Computed values

HSE gives SnGeSi₂O₈ in Cmm2 a calculated smallest valence-to-conduction band gap at the same k-point of 4.649 eV, a hole effective mass (harmonic mean over directions) of 1.364 m_e, a G_VRH of 160.9 GPa, an E_Hill of 401.3 GPa, a ν (Hill average) of 0.247 and a polycrystalline longitudinal elastic wave velocity vl of 9.173 km/s.
GGA-PBEsol gives Mo₂MnVPt₄ in Cmmm a net magnetization of 0.28 μB per atom.
GGA-PBEsol predicts that BaCaSi₄ in P3̄m1 has a wavenumber of the lowest-lying optical phonon at the Brillouin zone centre (negative if imaginary) of 102.3 cm⁻¹, a phonon-limited in-plane resistivity ρab at 300 K of 19.39 μΩ cm, a c-axis ρe-ph at 300 K of 44.66 μΩ cm, an electron-phonon coupling parameter of 0.304 and a mean free path of electrons at 300 K of 10.57 nm.
HSE predicts that CoNi₂Ga in P4/mmm (-3% strain along the [001] axis, no transverse cell relaxation) (remark: doubtful; without LO-TO splitting) has a highest phonon wavenumber at q = 0 (without LO–TO splitting) of 303 cm⁻¹.
HSE gives GaSc2In3N6 in P3m1 a calculated smallest valence-to-conduction band gap at the same k-point of 2.559 eV.
PBEsol+D3(BJ) predicts that Sr₂AuAs in R3m has a wavenumber of the lowest-lying optical phonon at the Brillouin zone centre (negative if imaginary) of 65.39 cm⁻¹.
SCAN gives Ti₂NiAu in P4mm (+2.4% biaxial strain parallel to (100)) a density of states within about 0.2 eV of the Fermi energy of 0.757 states/eV per atom and an avg. Fermi velocity vF of 2.912 10⁵ m/s.
r²SCAN gives Li₂Nb₂Se₃S in P3m1 (+3% strain along the [112̄0] axis, no transverse cell relaxation) (remark: without LO-TO splitting) a highest phonon wavenumber at q = 0 (without LO–TO splitting) of 403 cm⁻¹.